a-SiO₂ (4.1 OH/nm²), W atom (in F5W; bonded to 5 F, and to O of the surface) of reacted WF6 (split into F5W (on O) and F (on Si)), coverage 0.69 × 10¹⁴ cm⁻² by r²SCAN on r²SCAN+rVV10 geometries (remark: one small patch, and a learned potential made the glass; the surface is metastable, as it has a lower form; other products may be lower; less sure, as electrons probably drifted into a level that the hole pulls down) -> final-state Bader charge of W, including the core-hole charge 3.24 e, Bader electron gain ΔN of the adsorbate in response to core ionization (overestimates the transferred charge) 0.43
metal-insulator-metal stack (monoclinic HfO₂(010), W(110) electrodes, O excess of 5.6 atoms/nm²), W atom (bonded to 2 O at 2.08 to 2.09 Å and 9 W at 2.70 to 3.23 Å; bonded to the added O; in the electrode's outer plane) at interstitial O (1.5 Å into the monoclinic HfO2(010) from the electrode's outer plane) in a stack by DFT (r2SCAN) (remark: one small model of the interface) -> net atomic charge of W from Bader analysis of the ground state 0.59 e
titanium monocarbide (Fm-3m), vacancy-mediated migration of W, substitutional on the Ti site, paired with V_Ti by DFT (r2SCAN) -> Bader atomic charge of tungsten in the transition-state configuration 1.49 e, m_W at the TS 0.0 Bohr magnetons, saddle-point relaxation volume 2.4 Å³, shortest W-C interatomic distance at the saddle point 2.02 angstrom
bare W(110), surface W atom (bonded to 10 W, and to O and Cl of the adsorbate; 0.1 Å above the adsorbate-free surface's top heavy atom) beside the adsorbed product of the step MoO2Cl* → MoO2* + Cl* (earlier: MoO2Cl2 dissociates at its bond to Cl), coverage 0.88 per nm² by r²SCAN on r²SCAN+rVV10 geometries (remark: the product may have lower forms) -> Bader atomic charge q(W) in the electronic ground state 0.41 e, final-state Bader charge of W, including the core-hole charge -0.13 e
pristine CoSi₂(111) terminated by a complete Si–Co–Si triple layer, W atom (in C5O5W; bonded to 5 C, and to 2 Si and Co of the surface) of reacted W(CO)6 (split into C5O5W (on Co and Si) and CO (on Co)), coverage 0.91 × 10¹⁴ cm⁻² by r²SCAN on r²SCAN+rVV10 geometries (remark: other products may be lower) -> Bader atomic charge q(W) in the electronic ground state 1.43 e, final-state Bader charge of W, including the core-hole charge 1.10 e, Bader electron gain ΔN of the adsorbate in response to core ionization (overestimates the transferred charge) 0.83
m-hafnium dioxide, Wᵢ defect, charge +2, atom: W with 7 O at 2.05 to 2.32 Å and 3 Hf at 2.55 to 2.83 Å, part of the defect by DFT (r2SCAN) -> ground-state q_Bader(W) 1.59 e
W interstitial in a-TiSi, geometry-optimized from the largest cavities, site average by DFT (r2SCAN) (remark: a learned potential made the glass) -> Bader effective charge of W at the easiest hop's saddle, positive for electron loss -0.47 e, atoms-in-molecules (AIM) volume of W at the saddle of the easiest diffusion jump 19.5 Å³, m_W at the transition state (TS) of the lowest-barrier hop 0.0 Bohr magnetons, shortest interatomic distance to W at the saddle point of the minimum-barrier jump 2.45 angstrom
2H-WSe2 (P63/mmc), interstitial H, 2H polytype, at the measured lattice, charge +1, atom: W with 1 H at 1.91 Å and 6 Se at 2.52 to 2.55 Å, 1.9 Å from the defect by DFT (r2SCAN) -> ground-state q_Bader(W) 1.16 e, shift in the QTAIM atomic charge of W from its value in the defect-free crystal 0.08 e
2H-tungsten disulphide (P6₃/mmc), Hᵢ defect, 2H, expt. lattice, +1 charge state by DFT (r2SCAN) -> mean Bader charge on 3 W atoms at 1.9 Å from the defect centre 1.44 e, mean Bader charge on 6 S atoms at 2.4 Å from the defect centre -0.64 e, mean Bader charge on 3 W atoms at 3.7 Å from the defect centre 1.38 e, mean Bader charge on 3 S atoms at 4.0 Å from the defect centre -0.66 e
W interstitial in a-Ta₄N₅, geometry-optimized from the largest cavities, site average by DFT (r2SCAN) (remark: a learned potential made the glass) -> Bader effective charge of W at the easiest hop's saddle, positive for electron loss 1.01 e, atoms-in-molecules (AIM) volume of W at the saddle of the easiest diffusion jump 15.4 Å³, m_W at the transition state (TS) of the lowest-barrier hop 0.0 Bohr magnetons, shortest interatomic distance to W at the saddle point of the minimum-barrier jump 2.04 angstrom
TiTaN₂ (I4₁/amd), W_{Ta} defect, ordered alloy by DFT (r2SCAN) -> Bader charge on W 1.46 e, μ(W) 0.0 Bohr magnetons, relaxation volume ΔV_rel 0.8 Å³, closest W-N contact 2.15 angstrom, closest W-Ta contact 2.76 angstrom, closest W-Ti contact 2.78 angstrom
one W atom on free-standing pristine monolayer 1H-WSe₂, at 4% biaxial tension, as adsorbed by r²SCAN+rVV10 -> Bader charge of W 0.46 e, W magnetic moment (Hirshfeld) 4.08 Bohr magnetons, total magnetic moment 6 Bohr magnetons, shortest W–Se distance d_min 2.56 angstrom, shortest W-W separation 3.04 angstrom
bare Mo(110), W atom (in Cl4W; bonded to 4 Cl, and to 3 Mo of the surface) of the adsorbed product of the step WCl5 → WCl4* + Cl*, coverage 0.89 per nm² by r²SCAN on r²SCAN+rVV10 geometries (remark: the product may have lower forms) -> Bader atomic charge q(W) in the electronic ground state 0.96 e, final-state Bader charge of W, including the core-hole charge 0.59 e, Bader electron gain ΔN of the adsorbate in response to core ionization (overestimates the transferred charge) 1.21
orthorhombic-phase Hf₀.₅Zr₀.₅O₂ layer contacted on both sides by tungsten (001), W atom (bonded to 1 O at 2.17 Å and 8 W at 2.66 to 3.34 Å; in the electrode's outer plane that the polarization points towards) in a stack by DFT (r2SCAN) (remark: one small model of the interface) -> net atomic charge of W from Bader analysis of the ground state -0.01 e
amorphous Al2O3 between W(110) electrodes with 6.2 more O per nm², W atom (bonded to 2 O at 2.02 to 2.20 Å and 7 W at 2.61 to 3.27 Å; in the electrode's outer plane) in a stack by DFT (r2SCAN) (remark: one small model of the interface; the stack has a lower, rebuilt form) -> net atomic charge of W from Bader analysis of the ground state 0.57 e
W interstitial in a-Ti₃₈B₂₅N₃₇, geometry-optimized from the largest cavities, site average by DFT (r2SCAN) (remark: a learned potential made the glass) -> Bader effective charge of W at the easiest hop's saddle, positive for electron loss 0.90 e, atoms-in-molecules (AIM) volume of W at the saddle of the easiest diffusion jump 16.1 Å³, m_W at the transition state (TS) of the lowest-barrier hop 0.0 Bohr magnetons, shortest interatomic distance to W at the saddle point of the minimum-barrier jump 2.00 angstrom
molybdenum hemicarbide (Pbcn), W hopping between interstitial positions, axes a < c < b by DFT (r2SCAN) -> Bader atomic charge of tungsten in the transition-state configuration 0.38 e, m_W at the TS 0.0 Bohr magnetons, saddle-point relaxation volume 20.0 Å³, shortest W-C interatomic distance at the saddle point 2.18 angstrom, shortest W-Mo interatomic distance at the saddle point 2.35 angstrom
bare Rh(111), W atom (in C4O4W; bonded to 4 C, and to 3 Rh of the surface) of reacted W(CO)6 (split into C4O4W (on Rh) and 2 × CO (on Rh)), coverage 1.01 per nm² by r²SCAN on r²SCAN+rVV10 geometries (remark: other products may be lower) -> Bader atomic charge q(W) in the electronic ground state 1.45 e, final-state Bader charge of W, including the core-hole charge 1.04 e, Bader electron gain ΔN of the adsorbate in response to core ionization (overestimates the transferred charge) 1.12
bare (100)-oriented silicon surface with asymmetric dimers in a primitive (2×2) pattern, W atom (in C5O5W; bonded to 5 C, and to Si of the surface) of reacted W(CO)6 (split into C5O5W (on Si) and CO (on Si)), coverage 0.85 × 10¹⁴ cm⁻² by r²SCAN on r²SCAN+rVV10 geometries (remark: other products may be lower) -> Bader atomic charge q(W) in the electronic ground state 1.43 e, final-state Bader charge of W, including the core-hole charge 1.09 e, Bader electron gain ΔN of the adsorbate in response to core ionization (overestimates the transferred charge) 0.40
one W atom on free-standing monolayer 1T-HfSe2 with one Se vacancy in the upper face, where it lands from below by r²SCAN+rVV10 -> Bader charge of W 0.15 e, shortest W–Se distance d_min 2.42 angstrom, shortest W–Hf distance d_min 2.81 angstrom
lone tungsten atom on a free-standing one-layer 1H-NbS₂ membrane with one missing S atom in the top face, adsorption site on approach from below by rev-vdW-DF2 -> Bader charge of W 0.85 e, W magnetic moment (Hirshfeld) 0.00 Bohr magnetons, total magnetic moment 0 Bohr magnetons, shortest W–S distance d_min 2.27 angstrom, shortest W–Nb distance d_min 2.42 angstrom
Pt (Fm-3m), W on Pt's site at the coherent twin boundary on (111) by DFT (r2SCAN) -> net atomic charge of W from Bader analysis, site nearest the fault plane 1.52 e, distance between tungsten and its closest atom, for W on the site nearest the fault plane 2.733 angstrom, Bader charge on W in the bulk-like region far from the fault 1.53 e, shortest interatomic distance to W at a site far from the fault 2.73 angstrom, relaxation volume Ω_rel in the bulk-like region distant from the fault -0.1 Å³
clean RuAl(110), W atom (bonded to 5 Cl, and to Al of the surface) of intact adsorbed WCl5, coverage 1.00 × 10¹⁴ cm⁻² by r²SCAN on r²SCAN+rVV10 geometries (remark: at best metastable, as a reacted form is lower) -> Bader atomic charge q(W) in the electronic ground state 1.33 e, m_spin at the W site (ground state) 1.05 Bohr magnetons
Ir(111) (clean surface), W atom (bonded to 6 C) of intact adsorbed W(CO)6, coverage 0.98 × 10¹⁴ cm⁻² by r²SCAN on r²SCAN+rVV10 geometries (remark: at best metastable, as a reacted form is lower) -> Bader atomic charge q(W) in the electronic ground state 1.60 e, final-state Bader charge of W, including the core-hole charge 1.29 e, Bader electron gain ΔN of the adsorbate in response to core ionization (overestimates the transferred charge) 0.87
one W atom on free-standing pristine hexagonal bilayer SiO2, where it lands by r²SCAN+rVV10 -> Bader charge of W 0.07 e, W magnetic moment (Hirshfeld) 5.74 Bohr magnetons, total magnetic moment 6 Bohr magnetons, shortest W–O distance d_min 3.53 angstrom, shortest W–Si distance d_min 4.20 angstrom
W (single atom) / free-standing 1L h-BN with divacancy, as adsorbed by r²SCAN+rVV10 -> Bader charge of W 1.20 e, W magnetic moment (Hirshfeld) 1.64 Bohr magnetons, total magnetic moment 2 Bohr magnetons, shortest W–N distance d_min 1.95 angstrom, shortest W–B distance d_min 2.12 angstrom
lone tungsten atom on a free-standing one-layer 1H-MoSe₂ membrane with one missing Se atom in the top face, deposited from above, final relaxed position by r²SCAN+rVV10 -> Bader charge of W 0.53 e, W magnetic moment (Hirshfeld) 0.00 Bohr magnetons, total magnetic moment 0 Bohr magnetons, shortest W–Mo distance d_min 2.41 angstrom, shortest W–Se distance d_min 2.63 angstrom
bare (010) surface of NiSi (space group Pnma, b < a and b < c), W atom (bonded to 6 F, and to Si of the surface) of intact adsorbed WF6, coverage 0.89 × 10¹⁴ cm⁻² by r²SCAN on r²SCAN+rVV10 geometries (remark: the thin slab distorts; the surface is metastable, as it has a lower form; partly dissociated, with a bond stretched by over 18%; at best metastable, as a reacted form is lower) -> Bader atomic charge q(W) in the electronic ground state 2.60 e, final-state Bader charge of W, including the core-hole charge 2.24 e, Bader electron gain ΔN of the adsorbate in response to core ionization (overestimates the transferred charge) 1.21
a-Al₂O₃ with F coverage of 7.2 nm⁻², W atom (bonded to 6 F, and to O of the surface) of intact adsorbed WF6, coverage 0.90 × 10¹⁴ cm⁻² by r²SCAN on r²SCAN+rVV10 geometries (remark: one small patch, and a learned potential made the glass; the surface is metastable, as it has a lower form; a bond of the surface opens) -> Bader atomic charge q(W) in the electronic ground state 3.33 e
single W atom on freestanding 1H-TaS₂ monolayer with an S divacancy formed by removing the top and bottom S atoms of one column, as adsorbed by rev-vdW-DF2 -> Bader charge of W 0.10 e, W magnetic moment (Hirshfeld) 0.20 Bohr magnetons, total magnetic moment 0.51 Bohr magnetons, shortest W–S distance d_min 2.44 angstrom, shortest W–Ta distance d_min 2.51 angstrom
one W atom on a free-standing 1H-MoTe₂ sheet with an isolated Mo vacancy, as adsorbed by r²SCAN+rVV10 -> Bader charge of W 0.61 e, W magnetic moment (Hirshfeld) 2.38 Bohr magnetons, total magnetic moment 2 Bohr magnetons, shortest W–Te distance d_min 2.54 angstrom
wurtzite gallium(III) nitride (P6₃mc), Wᵢ defect, charge +4, atom: W with 5 N at 1.78 to 2.24 Å and 5 Ga at 2.42 to 2.65 Å, part of the defect by DFT (r2SCAN) -> ground-state q_Bader(W) 1.73 e